Simulation summary

compound; system; functional; remark; result
α-TiAu; relaxed using the r2SCAN functional; HSE06; -; "ρλ along the a axis at constant λ 11.0 ×10⁻¹⁶ Ω m²; (ρ₀λ)_c, constant mean free path 29.3 ×10⁻¹⁶ Ω m²; ρλ product (constant mean free path, from the direction-averaged conductivity) 13.9 ×10⁻¹⁶ Ω m²"
Al in place of Ti in the TiN(111)/Hf0.5Zr0.5O2 (orthorhombic)/TiN(111) heterostructure with a surplus of 5.6 O per nm²; electrode termination layer at interface 1, bonded to 3 N and 3 O atoms, sheet density 6.3×10¹³/cm²; PBEsol; one site in one model; QTAIM atomic charge of Al 2.50 e
the reaction Ru(Me-amd)(CO)* → Ru(Me-amd)* + CO* on Ru(0001); Me-amd: N,N'-dimethylacetamidinate; harmonic transition-state theory on optB88-vdW//rev-vdW-DF2; "the same calculation in rev-vdW-DF2 missed its lab check on barriers; close to its periodic image, so may depend on the cell's size"; "200 °C forward rate constant, log10(k/s⁻¹) 9.2; 300 °C forward rate constant, log10(k/s⁻¹) 9.8; 400 °C forward rate constant, log10(k/s⁻¹) 10.3; base-10 logarithm of the per-site reverse rate constant in s⁻¹ at 300 °C and unit coverages 12.3"
the aqueous conversion of [NbO(O2)(OH)2(H2O)2]⁻ (distorted pentagonal bipyramidal, singlet, ligand bound by 2 O) to [NbO(O2)(OH)2]⁻ (trigonal bipyramidal, singlet, ligand bound by 2 O); "balanced by liquid water; ligand, in any protonation state: peroxide"; r²SCAN-D4/SMD//B3LYP-D4 with no outer waters; not checked against measurements; ΔG°(25 °C) -12.2 kJ/mol
HfO2 in the polar orthorhombic Pca2_1 structure with Y replacing 3.12% and Gd replacing 3.12% of the cations, charge-balanced by vacancies on 1.56% of the O sites; zero pressure, one Hf30YGdO63 SQS; r2SCAN; not checked against measurements; "cell length a 5.264 Å; b-axis lattice parameter 5.047 Å; unit-cell edge c 5.089 Å"
Si(111), with one H on each top Si atom, after adsorbing 5.2 H per nm²; removal of one surface atom as SiH2(g), 1.15 nm² cell; r²SCAN+rVV10; "not checked against measurements; a rebuilt layer, which a real surface needn't reach; an upper bound"; minimum removal energy over the sites sampled, any ligands coming from the surface 3.03 eV
gaseous YBr2(NH2); name: amidodibromoyttrium; binary-encounter-Bethe (BEB) theory on Hartree-Fock orbitals with an ωB97M-V threshold; "not checked against measurements; Hartree-Fock's electronic state may differ from DFT's"; "Maxwellian electron-impact ionization rate coefficient at T_e = 2 eV 4.8e-16 m³/s; Maxwellian electron-impact ionization rate coefficient at T_e = 3 eV 4e-15 m³/s; Maxwellian electron-impact ionization rate coefficient at T_e = 5 eV 2.5e-14 m³/s; Maxwellian electron-impact ionization rate coefficient at T_e = 10 eV 1.2e-13 m³/s"
*CH3N(CH2)CH3 → *CH3N(CH)CH3 + *H on the Al/Ni-terminated NiAl(110) facet; -; r²SCAN+rVV10//rev-vdW-DF2; the same calculation in rev-vdW-DF2 missed its lab check; activation barrier relative to the adsorbed reactant 0.66 eV
gaseous NEt3; name: triethylamine; ωB97M-V//ωB97X-D3(BJ); -; "N 2p character of the orbital vacated on vertical ionization 67 %; H 1s character of the orbital vacated on vertical ionization 16 %; C 2p character of the orbital vacated on vertical ionization 10 %; hole-orbital RMS radius (vertical ionisation) 1.6 Å"
isolated niobium adatom on a two-layer pseudomorphic niobium film on the (110) surface of molybdenum; -; RPBE; "not checked against measurements; functionals disagree on its spin; the added element's arrangement is assumed"; hopping diffusion barrier E_hop along the lowest-barrier direction 0.191 eV
the gas-phase abstraction ZrF4 + SiH3 → ZrF3 + SiH3F; -; PBE0-D3(BJ)//ωB97X-D3(BJ); "the same calculation in ωB97M-V missed its lab check on activation energies; the saddle lies below the separated products"; doublet TS enthalpy relative to isolated reactants (T = 298 K) 30.4 kJ/mol
amorphous In-Ga-O with In:Ga = 2:1; In atom (bonded to 5 O at 2.08 to 2.27 Å), quenched structure 1, no defects; r²SCAN with semicore states; "such values missed their lab check, which had only other elements; a learned potential made the glass"; ¹¹⁵In quadrupole coupling C_Q (eQV_zz/h) 216 MHz